| crystal | space group | case | theory | result |
|---|---|---|---|---|
| Sc$_{4}$S | R$\bar{3}$m, rhombohedral | - | optB88-vdW | formation energy -0.8 eV/atom |
| CrB-type VB | Cmcm, orthorhombic | -2.4% uniaxial strain along [010] | DFT-PBEsol | density of states within about 0.2 eV of the Fermi level 0.289 states/eV per atom; mean Fermi velocity 3.959 10⁵ m/s; energy relative to the unstrained cell 10.94 meV/atom; uniaxial stress, positive in tension -16.84 GPa |